formula; symmetry; system; functional; result
orthorhombic ordered Cd₀.₂Zn₀.₈Se₀.₈S₀.₂; Imm2; electron transport; HSE06 + spin-orbit coupling; "thermopower at 600 K for a doping level of 1e+18 cm⁻³ -335 uV/K; thermopower at 600 K for a doping level of 1e+19 cm⁻³ -155 uV/K; thermopower at 600 K for a doping level of 1e+20 cm⁻³ -47 uV/K"
cubic Sr₂AgBi intermetallic; Fm3̄m; valence-band holes; HSE06 + spin-orbit coupling; "thermopower at 600 K for a doping level of 1e+18 cm⁻³ -40 uV/K; thermopower at 600 K for a doping level of 1e+19 cm⁻³ -6 uV/K; thermopower at 600 K for a doping level of 1e+20 cm⁻³ 123 uV/K; thermopower at 600 K for a doping level of 1e+21 cm⁻³ 64 uV/K"